Relaxed structures from a DFT study of the reaction O-H* + GeCl4 + MeNH2 → O-GeCl3* + MeNH2·HCl (first ligand exchange) on α-cristobalite SiO2(101) with 4.9 single silanols per nm²

They can include metastable forms, forms that only their symmetry keeps from distorting, and reference structures, such as a clean host or a free molecule. Many lattices were held, and may come from another functional. Learned potentials proposed many of the starting structures, and made any amorphous part.

A slab (1 C, 4 Cl, 1 Ge, 21 H, 1 N, 64 O and 32 Si atoms), relaxed in r2SCAN+rVV10 with the first 40 atoms held:
124
Lattice="12.8567 0 0 -2.0524 12.6918 0 0 0 25" pbc="T T F"
H 7.08 2.814 6
H 3.353 5.987 6
H -0.375 9.16 6
H 8.755 12.333 6
H 1.73 0.184 6.474
H 10.859 3.357 6.474
H 7.132 6.53 6.474
H 3.405 9.703 6.474
O 5.86 1.102 7.332
O 2.133 4.275 7.332
O 11.262 7.448 7.332
O 7.535 10.621 7.332
Si 6.589 2.542 7.355
Si 2.862 5.715 7.355
Si -0.866 8.888 7.355
Si 8.264 12.061 7.355
Si 2.254 0.295 7.843
O 9.267 0.518 7.774
Si 11.383 3.467 7.843
O 5.539 3.691 7.774
Si 7.656 6.64 7.843
O 1.812 6.864 7.774
Si 3.929 9.813 7.843
O 10.941 10.037 7.774
O 0 2.816 7.898
O 9.129 5.989 7.898
O 5.402 9.162 7.898
O 1.675 12.335 7.898
Si 5.232 0.017 8.345
O 2.383 1.84 8.29
Si 1.505 3.19 8.345
O 11.512 5.013 8.29
Si 10.634 6.363 8.345
O 7.785 8.186 8.29
Si 6.907 9.536 8.345
O 4.058 11.358 8.29
O 7.806 2.577 8.414
O 4.078 5.75 8.414
O 0.351 8.923 8.414
O 9.481 12.096 8.414
Si 1.644 8.065 8.847
Si 9.106 1.719 8.857
O 10.409 2.674 8.866
Si 5.379 4.896 8.855
O 6.683 5.848 8.866
O 2.954 9.013 8.869
Si 10.784 11.239 8.852
O -0.773 12.197 8.865
O 5.252 0.646 9.831
O 1.541 3.832 9.822
O 10.652 7.001 9.826
O 6.943 10.155 9.834
O 1.369 7.486 10.327
O 8.915 1.152 10.36
O 5.191 4.354 10.368
O 10.614 10.66 10.351
O 0.091 2.13 11.2
O 9.226 5.303 11.234
O 1.794 11.628 11.248
Si 4.612 0.367 11.283
Si 0.864 3.553 11.254
Si 9.999 6.729 11.27
O 5.482 8.492 11.252
Si 6.281 9.905 11.281
O 3.581 1.562 11.641
O -0.171 4.742 11.595
O 8.969 7.919 11.631
O 5.266 11.112 11.612
Si 1.911 7.636 11.841
Si 9.392 1.334 11.9
Si 5.65 4.543 11.911
O 3.383 6.987 11.928
Si 11.098 10.863 11.885
O 10.877 0.741 12.124
O -0.29 10.245 12.142
O 7.126 3.937 12.152
O 9.486 2.897 12.31
Si 4.875 7.452 12.343
O 2.075 9.189 12.267
O -1.649 12.427 12.274
O 5.772 0.383 12.406
Si 12.425 1.113 12.357
O 2.016 3.561 12.389
Si 8.68 4.292 12.386
O 5.747 6.094 12.366
O 11.167 6.748 12.389
O 7.444 9.904 12.41
Si 1.267 10.588 12.384
Si -0.384 5.864 12.747
O 8.371 0.518 12.849
Si 3.342 2.712 12.759
O 4.605 3.718 12.83
O 0.9 6.845 12.829
Si 8.785 9.064 12.763
O 10.035 10.086 12.821
Si 5.039 12.209 12.797
O -0.206 1.827 13.81
O 8.887 5.011 13.837
O 4.937 8.128 13.822
H 4.609 9.035 13.893
O 1.51 11.243 13.854
H 0.7 1.782 14.15
O 2.982 2.043 14.2
H 9.798 5.025 14.17
O -0.734 5.134 14.16
O 8.601 8.396 14.234
H 2.432 11.283 14.155
O 4.716 11.476 14.19
H -0.428 4.225 14.269
H 8.493 7.437 14.263
H 3.462 1.253 14.474
H 5.467 10.987 14.769
Cl 6.621 2.46 15.074
H 6.989 9.558 15.13
N 6.43 10.233 15.65
H 7.082 10.914 16.031
H 5.109 8.751 16.315
Cl 4.636 0.083 16.634
C 5.713 9.553 16.741
Ge 6.216 1.48 16.889
H 5.05 10.263 17.237
H 6.386 9.119 17.487
Cl 7.953 0.468 17.573
Cl 5.638 2.884 18.361

A slab (1 C, 4 Cl, 1 Ge, 21 H, 1 N, 64 O and 32 Si atoms), relaxed in r2SCAN+rVV10 with the first 40 atoms held:
124
Lattice="12.8567 0 0 -2.0524 12.6918 0 0 0 25" pbc="T T F"
H 7.08 2.814 6
H 3.353 5.987 6
H -0.375 9.16 6
H 8.755 12.333 6
H 1.73 0.184 6.474
H 10.859 3.357 6.474
H 7.132 6.53 6.474
H 3.405 9.703 6.474
O 5.86 1.102 7.332
O 2.133 4.275 7.332
O 11.262 7.448 7.332
O 7.535 10.621 7.332
Si 6.589 2.542 7.355
Si 2.862 5.715 7.355
Si -0.866 8.888 7.355
Si 8.264 12.061 7.355
Si 2.254 0.295 7.843
O 9.267 0.518 7.774
Si 11.383 3.467 7.843
O 5.539 3.691 7.774
Si 7.656 6.64 7.843
O 1.812 6.864 7.774
Si 3.929 9.813 7.843
O 10.941 10.037 7.774
O 0 2.816 7.898
O 9.129 5.989 7.898
O 5.402 9.162 7.898
O 1.675 12.335 7.898
Si 5.232 0.017 8.345
O 2.383 1.84 8.29
Si 1.505 3.19 8.345
O 11.512 5.013 8.29
Si 10.634 6.363 8.345
O 7.785 8.186 8.29
Si 6.907 9.536 8.345
O 4.058 11.358 8.29
O 7.806 2.577 8.414
O 4.078 5.75 8.414
O 0.351 8.923 8.414
O 9.481 12.096 8.414
Si 1.643 8.064 8.846
Si 10.779 11.239 8.844
Si 9.11 1.722 8.853
O 10.41 2.678 8.864
Si 5.378 4.893 8.858
O 6.682 5.849 8.865
O 2.955 9.011 8.87
O -0.772 12.189 8.867
O 5.241 0.63 9.84
O 1.551 3.843 9.815
O 10.699 7.004 9.818
O 6.925 10.125 9.858
O 1.364 7.484 10.327
O 10.545 10.654 10.328
O 8.948 1.157 10.357
O 5.2 4.347 10.371
O 0.215 2.068 11.197
O 9.274 5.265 11.178
Si 10.043 6.686 11.247
Si 4.649 0.35 11.318
Si 0.924 3.522 11.261
O 5.501 8.46 11.31
Si 6.31 9.866 11.329
O 1.853 11.601 11.306
O -0.156 4.668 11.627
O 8.998 7.867 11.593
O 3.614 1.528 11.71
O 5.316 11.067 11.727
Si 1.91 7.599 11.839
Si -1.73 10.804 11.83
Si 9.481 1.338 11.879
Si 5.695 4.509 11.908
O 3.384 6.941 11.899
O -0.266 10.139 11.917
O 10.965 0.738 12.073
O 7.184 3.923 12.101
Si 12.519 1.059 12.349
O 9.566 2.897 12.305
Si 4.863 7.392 12.346
O 2.086 9.137 12.317
O -1.589 12.35 12.268
O 5.857 0.401 12.391
O 2.094 3.574 12.369
Si 8.732 4.274 12.351
O 5.776 6.064 12.366
O 11.191 6.7 12.384
O 7.492 9.824 12.447
Si 1.243 10.528 12.362
Si 8.853 8.999 12.733
O 8.478 0.513 12.826
Si 3.392 2.707 12.803
Si -0.368 5.808 12.758
O 0.919 6.788 12.827
O 10.103 10.011 12.804
Si 5.122 12.258 12.816
O 4.683 3.68 12.851
O -0.116 1.763 13.802
O 8.947 5.045 13.782
O 1.299 11.193 13.828
O 4.85 8.027 13.855
H 4.115 8.608 14.127
H 0.786 1.715 14.159
H 9.829 4.939 14.171
O -0.733 5.112 14.183
H 8.794 7.278 14.151
O 8.714 8.245 14.186
O 2.975 2.122 14.254
H -0.379 4.228 14.342
O 4.902 11.555 14.259
H 1.697 10.7 14.564
H 3.565 1.544 14.76
H 5.907 8.739 15.039
H 7.513 8.87 15.373
Cl 6.873 1.555 15.478
N 6.576 8.994 15.792
Ge 4.205 12.13 15.795
Cl 3.326 9.87 15.911
H 6.413 9.973 16.053
Cl 4.27 0.068 16.471
H 6.513 7.074 16.644
C 6.378 8.106 16.964
H 5.366 8.253 17.338
Cl 5.599 11.692 17.414
H 7.105 8.359 17.733

A slab (1 C, 4 Cl, 1 Ge, 21 H, 1 N, 64 O and 32 Si atoms), relaxed in r2SCAN+rVV10 with the first 40 atoms held:
124
Lattice="12.8567 0 0 -2.0524 12.6918 0 0 0 25" pbc="T T F"
H 7.08 2.814 6
H 3.353 5.987 6
H -0.375 9.16 6
H 8.755 12.333 6
H 1.73 0.184 6.474
H 10.859 3.357 6.474
H 7.132 6.53 6.474
H 3.405 9.703 6.474
O 5.86 1.102 7.332
O 2.133 4.275 7.332
O 11.262 7.448 7.332
O 7.535 10.621 7.332
Si 6.589 2.542 7.355
Si 2.862 5.715 7.355
Si -0.866 8.888 7.355
Si 8.264 12.061 7.355
Si 2.254 0.295 7.843
O 9.267 0.518 7.774
Si 11.383 3.467 7.843
O 5.539 3.691 7.774
Si 7.656 6.64 7.843
O 1.812 6.864 7.774
Si 3.929 9.813 7.843
O 10.941 10.037 7.774
O 0 2.816 7.898
O 9.129 5.989 7.898
O 5.402 9.162 7.898
O 1.675 12.335 7.898
Si 5.232 0.017 8.345
O 2.383 1.84 8.29
Si 1.505 3.19 8.345
O 11.512 5.013 8.29
Si 10.634 6.363 8.345
O 7.785 8.186 8.29
Si 6.907 9.536 8.345
O 4.058 11.358 8.29
O 7.806 2.577 8.414
O 4.078 5.75 8.414
O 0.351 8.923 8.414
O 9.481 12.096 8.414
Si 1.643 8.064 8.846
Si 10.779 11.239 8.844
Si 9.11 1.722 8.853
O 10.41 2.679 8.864
Si 5.379 4.893 8.859
O 6.682 5.849 8.866
O 2.955 9.011 8.87
O -0.772 12.189 8.868
O 5.24 0.629 9.841
O 1.551 3.843 9.816
O 10.697 7.003 9.82
O 6.924 10.127 9.857
O 1.365 7.483 10.327
O 10.543 10.655 10.328
O 8.951 1.158 10.357
O 5.201 4.345 10.371
O 0.208 2.068 11.196
O 9.267 5.266 11.179
Si 10.038 6.687 11.247
Si 4.645 0.351 11.318
Si 0.92 3.521 11.259
O 5.497 8.464 11.308
Si 6.307 9.869 11.328
O 1.845 11.604 11.305
O -0.159 4.669 11.622
O 8.995 7.868 11.595
O 3.612 1.532 11.708
O 5.313 11.071 11.725
Si 1.907 7.601 11.84
Si -1.734 10.805 11.83
Si 9.478 1.34 11.881
Si 5.693 4.511 11.909
O 3.381 6.944 11.908
O -0.271 10.139 11.917
O 10.961 0.74 12.085
O 7.18 3.924 12.11
O 9.563 2.899 12.306
Si 4.863 7.396 12.347
O 2.08 9.139 12.316
O -1.593 12.351 12.269
O 5.849 0.399 12.393
Si 12.517 1.061 12.351
O 2.087 3.573 12.371
Si 8.728 4.276 12.354
O 5.775 6.068 12.362
O 11.186 6.697 12.385
O 7.489 9.827 12.446
Si 1.238 10.529 12.361
Si 8.848 9 12.735
O 8.471 0.518 12.825
Si 3.388 2.709 12.803
Si -0.371 5.807 12.755
O 0.913 6.789 12.826
O 10.099 10.012 12.804
Si 5.117 12.259 12.816
O 4.677 3.686 12.851
O -0.11 1.766 13.803
O 8.952 5.045 13.785
O 1.294 11.195 13.827
O 4.858 8.031 13.855
H 4.118 8.604 14.134
H 0.794 1.718 14.154
H 9.841 4.945 14.16
O -0.734 5.104 14.178
H 8.789 7.284 14.16
O 8.707 8.251 14.189
O 2.972 2.122 14.254
H -0.38 4.218 14.331
O 4.901 11.556 14.26
H 1.689 10.7 14.563
H 3.565 1.546 14.76
H 5.917 8.762 15.033
H 7.517 8.897 15.39
Cl 6.847 1.559 15.47
N 6.574 9.009 15.799
Ge 4.193 12.131 15.792
Cl 3.321 9.865 15.904
H 6.402 9.982 16.075
Cl 4.256 0.058 16.468
H 6.564 7.077 16.628
C 6.365 8.098 16.951
H 5.332 8.194 17.278
Cl 5.582 11.701 17.416
H 7.041 8.376 17.757

A slab (1 C, 4 Cl, 1 Ge, 21 H, 1 N, 64 O and 32 Si atoms), relaxed in r2SCAN+rVV10 with the first 40 atoms held:
124
Lattice="12.8567 0 0 -2.0524 12.6918 0 0 0 25" pbc="T T F"
H 7.08 2.814 6
H 3.353 5.987 6
H -0.375 9.16 6
H 8.755 12.333 6
H 1.73 0.184 6.474
H 10.859 3.357 6.474
H 7.132 6.53 6.474
H 3.405 9.703 6.474
O 5.86 1.102 7.332
O 2.133 4.275 7.332
O 11.262 7.448 7.332
O 7.535 10.621 7.332
Si 6.589 2.542 7.355
Si 2.862 5.715 7.355
Si -0.866 8.888 7.355
Si 8.264 12.061 7.355
Si 2.254 0.295 7.843
O 9.267 0.518 7.774
Si 11.383 3.467 7.843
O 5.539 3.691 7.774
Si 7.656 6.64 7.843
O 1.812 6.864 7.774
Si 3.929 9.813 7.843
O 10.941 10.037 7.774
O 0 2.816 7.898
O 9.129 5.989 7.898
O 5.402 9.162 7.898
O 1.675 12.335 7.898
Si 5.232 0.017 8.345
O 2.383 1.84 8.29
Si 1.505 3.19 8.345
O 11.512 5.013 8.29
Si 10.634 6.363 8.345
O 7.785 8.186 8.29
Si 6.907 9.536 8.345
O 4.058 11.358 8.29
O 7.806 2.577 8.414
O 4.078 5.75 8.414
O 0.351 8.923 8.414
O 9.481 12.096 8.414
Si 9.111 1.725 8.841
Si 1.645 8.062 8.849
O 10.41 2.681 8.865
Si 5.378 4.89 8.853
O 6.679 5.849 8.865
O 2.953 9.016 8.868
Si 10.782 11.237 8.851
O -0.773 12.193 8.867
O 5.245 0.632 9.839
O 1.55 3.854 9.811
O 10.684 7.016 9.816
O 6.874 10.153 9.855
O 8.957 1.147 10.34
O 5.205 4.285 10.343
O 1.401 7.452 10.322
O 10.576 10.661 10.345
O 0.22 2.091 11.203
O 9.236 5.316 11.183
Si 4.633 0.373 11.31
Si 0.918 3.552 11.256
Si 10.027 6.727 11.251
O 5.499 8.48 11.333
Si 6.293 9.886 11.344
O 1.843 11.63 11.331
O -0.166 4.692 11.617
O 9 7.918 11.61
O 3.601 1.559 11.682
Si 9.511 1.375 11.842
Si 1.945 7.596 11.839
O 5.292 11.069 11.833
Si 5.716 4.483 11.869
Si -1.716 10.818 11.858
O 3.412 6.933 11.951
O -0.251 10.169 11.993
O 10.975 0.747 12.069
O 7.196 3.87 12.086
O 9.616 2.936 12.237
O 5.834 6.045 12.243
O 2.111 9.147 12.246
Si 12.528 1.078 12.35
Si 8.732 4.284 12.332
O -1.58 12.373 12.278
O 5.848 0.458 12.385
O 2.091 3.616 12.364
O 11.181 6.722 12.38
Si 4.913 7.368 12.368
O 7.504 9.903 12.424
Si 1.28 10.528 12.393
Si -0.37 5.838 12.747
O 8.481 0.595 12.803
Si 3.385 2.739 12.775
O 4.692 3.689 12.839
O 0.921 6.806 12.815
Si 8.835 9.043 12.758
O 10.103 10.039 12.83
Si 5.126 12.343 12.807
O -0.124 1.784 13.806
O 8.933 4.998 13.79
O 5.036 7.905 13.881
O 1.436 11.133 13.877
H 9.841 4.972 14.132
H 0.782 1.759 14.152
O 2.967 2.126 14.222
O -0.745 5.133 14.168
H 8.664 7.368 14.216
O 8.594 8.332 14.208
H -0.38 4.254 14.329
H 4.271 8.32 14.362
O 4.948 11.895 14.377
H 1.95 10.597 14.525
H 3.514 1.448 14.638
H 6.532 9.041 14.851
Cl 7.047 2.286 15.236
Ge 6.621 0.266 15.711
Cl 3.244 9.395 15.741
N 6.285 9.506 15.73
H 5.228 9.625 15.726
H 6.714 10.429 15.755
Cl 4.611 0.18 16.36
H 6.169 7.718 16.8
H 7.765 8.521 16.861
C 6.688 8.671 16.884
Cl 5.824 12.351 17.324
H 6.385 9.172 17.801

A slab (1 C, 4 Cl, 1 Ge, 21 H, 1 N, 64 O and 32 Si atoms), relaxed in r2SCAN+rVV10 with the first 40 atoms held:
124
Lattice="12.8567 0 0 -2.0524 12.6918 0 0 0 25" pbc="T T F"
H 7.08 2.814 6
H 3.353 5.987 6
H -0.375 9.16 6
H 8.755 12.333 6
H 1.73 0.184 6.474
H 10.859 3.357 6.474
H 7.132 6.53 6.474
H 3.405 9.703 6.474
O 5.86 1.102 7.332
O 2.133 4.275 7.332
O 11.262 7.448 7.332
O 7.535 10.621 7.332
Si 6.589 2.542 7.355
Si 2.862 5.715 7.355
Si -0.866 8.888 7.355
Si 8.264 12.061 7.355
Si 2.254 0.295 7.843
O 9.267 0.518 7.774
Si 11.383 3.467 7.843
O 5.539 3.691 7.774
Si 7.656 6.64 7.843
O 1.812 6.864 7.774
Si 3.929 9.813 7.843
O 10.941 10.037 7.774
O 0 2.816 7.898
O 9.129 5.989 7.898
O 5.402 9.162 7.898
O 1.675 12.335 7.898
Si 5.232 0.017 8.345
O 2.383 1.84 8.29
Si 1.505 3.19 8.345
O 11.512 5.013 8.29
Si 10.634 6.363 8.345
O 7.785 8.186 8.29
Si 6.907 9.536 8.345
O 4.058 11.358 8.29
O 7.806 2.577 8.414
O 4.078 5.75 8.414
O 0.351 8.923 8.414
O 9.481 12.096 8.414
Si 10.774 11.239 8.847
Si 9.108 1.72 8.852
O 10.408 2.678 8.865
Si 5.379 4.892 8.856
O 6.681 5.848 8.865
Si 1.651 8.067 8.857
O 2.955 9.021 8.866
O -0.772 12.186 8.869
O 5.274 0.638 9.831
O 1.528 3.82 9.83
O 10.664 7.002 9.824
O 6.917 10.179 9.825
O 10.503 10.669 10.332
O 8.939 1.145 10.353
O 5.192 4.321 10.357
O 1.46 7.515 10.365
O 0.089 2.128 11.238
O 9.193 5.327 11.218
O 5.481 8.497 11.238
Si 4.595 0.408 11.273
Si 0.869 3.551 11.275
Si 9.984 6.741 11.257
Si 6.258 9.919 11.27
O 1.731 11.695 11.253
O 3.595 1.635 11.573
O -0.156 4.757 11.614
O 8.959 7.942 11.59
O 5.232 11.114 11.63
Si 11.034 10.835 11.848
Si 9.411 1.36 11.888
Si 5.652 4.522 11.899
Si 1.917 7.715 11.908
O -0.351 10.189 11.952
O 10.877 0.745 12.16
O 7.13 3.918 12.152
O 3.394 7.115 12.152
O 9.519 2.927 12.269
O 5.761 6.087 12.287
O 2.013 9.276 12.326
Si 1.151 10.639 12.342
O -1.665 12.389 12.272
O 5.751 0.399 12.41
Si 12.435 1.094 12.386
O 2.015 3.555 12.413
Si 8.68 4.301 12.37
O 11.137 6.748 12.392
Si 4.944 7.475 12.385
O 7.426 9.936 12.389
Si -0.392 5.891 12.749
Si 8.735 9.059 12.743
O 8.34 0.593 12.823
Si 3.349 2.703 12.781
O 4.612 3.728 12.848
O 0.873 6.894 12.834
O 10.015 10.047 12.829
Si 5.044 12.255 12.766
O -0.164 1.769 13.847
O 8.911 5.003 13.827
O 5.158 8.177 13.842
O 1.269 11.284 13.832
H 0.96 12.191 13.959
H 0.753 1.746 14.163
O 3.063 1.926 14.159
H 9.821 4.967 14.159
O -0.745 5.182 14.174
H 6.072 8.22 14.162
O 8.396 8.328 14.158
O 4.882 11.6 14.244
H -0.347 4.321 14.349
H 8.709 7.422 14.274
H 4.651 10.664 14.291
H 6.402 2.163 14.366
H 3.875 1.58 14.757
H 5.338 0.151 15.196
Cl -0.831 8.972 15.167
C 6.187 2.003 15.424
N 5.055 1.066 15.548
Cl 2.626 8.789 15.657
H 7.094 1.64 15.915
H 5.906 2.967 15.853
H 4.814 0.933 16.525
Ge 0.765 9.332 16.502
Cl 0.771 11.378 17.089
Cl 0.462 8.171 18.251

A slab (1 C, 4 Cl, 1 Ge, 21 H, 1 N, 64 O and 32 Si atoms), relaxed in r2SCAN+rVV10 with the first 40 atoms held:
124
Lattice="12.8567 0 0 -2.0524 12.6918 0 0 0 25" pbc="T T F"
H 7.08 2.814 6
H 3.353 5.987 6
H -0.375 9.16 6
H 8.755 12.333 6
H 1.73 0.184 6.474
H 10.859 3.357 6.474
H 7.132 6.53 6.474
H 3.405 9.703 6.474
O 5.86 1.102 7.332
O 2.133 4.275 7.332
O 11.262 7.448 7.332
O 7.535 10.621 7.332
Si 6.589 2.542 7.355
Si 2.862 5.715 7.355
Si -0.866 8.888 7.355
Si 8.264 12.061 7.355
Si 2.254 0.295 7.843
O 9.267 0.518 7.774
Si 11.383 3.467 7.843
O 5.539 3.691 7.774
Si 7.656 6.64 7.843
O 1.812 6.864 7.774
Si 3.929 9.813 7.843
O 10.941 10.037 7.774
O 0 2.816 7.898
O 9.129 5.989 7.898
O 5.402 9.162 7.898
O 1.675 12.335 7.898
Si 5.232 0.017 8.345
O 2.383 1.84 8.29
Si 1.505 3.19 8.345
O 11.512 5.013 8.29
Si 10.634 6.363 8.345
O 7.785 8.186 8.29
Si 6.907 9.536 8.345
O 4.058 11.358 8.29
O 7.806 2.577 8.414
O 4.078 5.75 8.414
O 0.351 8.923 8.414
O 9.481 12.096 8.414
Si 1.645 8.065 8.849
Si 9.106 1.717 8.856
O 10.407 2.675 8.865
Si 5.378 4.895 8.857
O 6.683 5.846 8.866
O 2.955 9.013 8.869
Si 10.784 11.239 8.85
O -0.774 12.198 8.865
O 5.264 0.649 9.828
O 1.537 3.835 9.821
O 10.636 7.003 9.828
O 6.947 10.156 9.83
O 1.381 7.497 10.337
O 8.923 1.133 10.352
O 5.175 4.362 10.371
O 10.618 10.661 10.35
O 0.057 2.167 11.206
O 1.773 11.642 11.227
Si 4.604 0.374 11.27
Si 0.856 3.576 11.254
O 9.211 5.336 11.274
Si 9.99 6.757 11.283
O 5.482 8.502 11.263
Si 6.272 9.92 11.273
O 3.574 1.576 11.603
O -0.161 4.781 11.593
O 8.97 7.956 11.649
O 5.252 11.132 11.571
Si 9.384 1.335 11.894
Si 5.639 4.545 11.915
Si 1.913 7.661 11.854
Si -1.761 10.889 11.882
O 3.383 7.015 11.963
O 7.116 3.94 12.132
O 10.868 0.747 12.15
O -0.297 10.268 12.158
O -1.642 12.459 12.243
O 9.478 2.904 12.265
O 2.069 9.217 12.275
O 5.749 0.378 12.409
Si 12.416 1.133 12.357
O 2.011 3.566 12.388
Si 8.664 4.29 12.394
O 5.735 6.095 12.376
O 11.168 6.781 12.39
Si 4.883 7.467 12.365
O 7.431 9.939 12.405
Si 1.261 10.614 12.381
Si 3.334 2.705 12.74
Si -0.387 5.894 12.75
O 8.351 0.526 12.838
O 4.598 3.71 12.836
O 0.897 6.876 12.841
Si 8.778 9.112 12.77
O 10.023 10.138 12.825
Si 5.026 12.207 12.776
O -0.194 1.829 13.816
O 4.978 8.142 13.841
O 1.522 11.301 13.838
O 8.862 4.945 13.875
H 4.709 9.069 13.918
H 0.72 1.794 14.137
O 2.987 1.983 14.161
H 9.778 5.013 14.185
O -0.746 5.159 14.158
H 2.44 11.28 14.151
O 4.732 11.432 14.154
H 3.356 1.103 14.309
H -0.416 4.261 14.285
H 8.342 7.561 14.324
O 8.618 8.483 14.262
H 5.535 11.082 14.768
Cl 6.574 2.462 15.105
H 7.235 9.91 15.209
Cl 10.02 1.945 15.513
N 6.574 10.519 15.691
H 7.107 11.296 16.071
H 5.471 8.868 16.356
Ge 8.167 2.298 16.474
C 5.912 9.774 16.774
H 5.11 10.384 17.193
Cl 8.307 4.066 17.627
H 6.598 9.491 17.578
Cl 7.789 0.654 17.774

A slab (1 C, 4 Cl, 1 Ge, 21 H, 1 N, 64 O and 32 Si atoms), relaxed in r2SCAN+rVV10 with the first 40 atoms held:
124
Lattice="12.8567 0 0 -2.0524 12.6918 0 0 0 25" pbc="T T F"
H 7.08 2.814 6
H 3.353 5.987 6
H -0.375 9.16 6
H 8.755 12.333 6
H 1.73 0.184 6.474
H 10.859 3.357 6.474
H 7.132 6.53 6.474
H 3.405 9.703 6.474
O 5.86 1.102 7.332
O 2.133 4.275 7.332
O 11.262 7.448 7.332
O 7.535 10.621 7.332
Si 6.589 2.542 7.355
Si 2.862 5.715 7.355
Si -0.866 8.888 7.355
Si 8.264 12.061 7.355
Si 2.254 0.295 7.843
O 9.267 0.518 7.774
Si 11.383 3.467 7.843
O 5.539 3.691 7.774
Si 7.656 6.64 7.843
O 1.812 6.864 7.774
Si 3.929 9.813 7.843
O 10.941 10.037 7.774
O 0 2.816 7.898
O 9.129 5.989 7.898
O 5.402 9.162 7.898
O 1.675 12.335 7.898
Si 5.232 0.017 8.345
O 2.383 1.84 8.29
Si 1.505 3.19 8.345
O 11.512 5.013 8.29
Si 10.634 6.363 8.345
O 7.785 8.186 8.29
Si 6.907 9.536 8.345
O 4.058 11.358 8.29
O 7.806 2.577 8.414
O 4.078 5.75 8.414
O 0.351 8.923 8.414
O 9.481 12.096 8.414
Si 10.776 11.24 8.844
Si 9.106 1.72 8.853
O 10.408 2.676 8.865
Si 5.375 4.892 8.851
O 6.682 5.844 8.867
Si 1.652 8.067 8.853
O 2.956 9.022 8.866
O -0.772 12.187 8.868
O 5.3 0.646 9.825
O 1.522 3.814 9.836
O 10.669 6.978 9.837
O 6.935 10.163 9.835
O 5.146 4.322 10.344
O 10.524 10.662 10.329
O 8.921 1.148 10.353
O 1.467 7.512 10.358
O 5.545 8.43 11.232
O 1.775 11.672 11.217
Si 4.633 0.387 11.266
O 0.102 2.128 11.259
Si 0.893 3.545 11.299
O 9.226 5.297 11.268
Si 10.035 6.7 11.289
Si 6.298 9.863 11.282
O 3.624 1.597 11.584
O 9.002 7.899 11.636
O -0.117 4.751 11.671
O 5.257 11.037 11.665
Si 11.09 10.842 11.83
Si 9.422 1.321 11.885
Si 5.669 4.47 11.867
Si 1.964 7.708 11.888
O -0.301 10.183 11.931
O 7.143 3.824 12.003
O 10.891 0.689 12.092
O 3.433 7.073 12.094
O 9.523 2.875 12.319
O 5.811 6.026 12.3
O 2.082 9.27 12.302
Si 1.206 10.625 12.317
O -1.621 12.393 12.253
O 5.79 0.355 12.399
Si 12.432 1.074 12.377
O 2.057 3.513 12.417
Si 8.663 4.239 12.365
O 11.188 6.707 12.417
Si 4.98 7.411 12.366
O 7.464 9.857 12.408
O 8.379 0.522 12.826
Si 3.387 2.667 12.791
O 4.655 3.686 12.848
Si -0.313 5.896 12.808
O 0.927 6.927 12.84
Si 8.819 9.05 12.754
O 10.076 10.058 12.826
Si 5.071 12.204 12.776
O 5.142 8.111 13.832
O 1.329 11.274 13.804
O 12.58 1.705 13.864
O 8.83 4.845 13.864
H 1.028 12.185 13.935
H 8.649 5.781 14.012
H 0.618 1.864 14.193
O 3.131 1.891 14.175
H 6.037 8.18 14.186
O 8.6 8.304 14.196
H 6.502 2.179 14.326
O -0.421 5.278 14.297
H 4.528 10.686 14.319
O 4.907 11.572 14.266
H 11.784 4.584 14.444
H 3.95 1.6 14.766
H 9.156 8.581 14.93
Cl -0.758 8.974 15.138
H 5.457 0.196 15.248
C 6.318 2.048 15.393
N 5.185 1.123 15.574
Cl 2.678 8.79 15.676
H 6.058 3.024 15.805
H 7.24 1.693 15.864
Ge 0.818 9.35 16.504
H 4.966 1.026 16.561
Cl 0.815 11.4 17.06
Cl 0.476 8.203 18.254
